{"compound": "C₃Y₄", "space_group": "#220", "method": "r2SCAN meta-GGA", "density [g/cm³]": 5.32, "energy above competing phases [meV/atom]": 52, "cohesive energy [eV/atom]": 6.01}
{"compound": "Ni5SiTe2", "space_group": "I4/mmm", "method": "r²SCAN+rVV10", "density [g/cm³]": 7.70, "cohesive energy [eV/atom]": 4.64, "states at Fermi level [per eV per atom]": 0.497}
{"compound": "FeO₃Rh", "space_group": "#12", "method": "r²SCAN+U", "shear modulus [GPa]": 53, "Young's modulus [GPa]": 144}
{"compound": "Sc2Ga3HO6F", "space_group": "P2/m", "method": "r2SCAN meta-GGA", "computed band gap [eV]": 3.60}
{"compound": "YHF2", "space_group": "Fm-3m", "method": "DD-RSH-CAM with spin-orbit coupling", "computed band gap [eV]": 5.49}
{"compound": "CaO₄SrZn₂", "space_group": "#14", "method": "HSE06 hybrid DFT", "computed least direct gap [eV]": 3.88}
{"compound": "HgBe2Te3", "space_group": "Fdd2", "system": "temperature: 900, bands: hse06, carriers: holes, doping: 19", "method": "r²SCAN's bands fitted to HSE06's (with spin-orbit coupling)", "band gap of the bands used, in HSE06 with spin-orbit coupling [eV]": 1.85}
{"compound": "PdS₂", "space_group": "#164", "method": "HSE06+D3", "density [g/cm³]": 5.83, "energy above competing phases [meV/atom]": 186, "expt.": "PdS2 (Pbca): density 4.75 g/cm³"}
{"compound": "Bi₃LaTe₆", "space_group": "#12", "method": "HSE06 hybrid DFT", "computed band gap [eV]": 1.55}
{"compound": "Cs₃Rb₆Re₁₂SeTe₂₉Tl₃", "space_group": "#146", "method": "r²SCAN+rVV10", "density [g/cm³]": 6.45, "energy above competing phases [meV/atom]": 33, "cohesive energy [eV/atom]": 3.91}
{"compound": "Be₂C₂Si", "space_group": "#115", "method": "r2SCAN meta-GGA", "density [g/cm³]": 2.87, "energy above competing phases [meV/atom]": 241, "cohesive energy [eV/atom]": 5.55}
{"compound": "AgCu₃P₈", "space_group": "#14", "method": "r2SCAN meta-GGA", "net magnetic moment [μB per atom]": 0.00}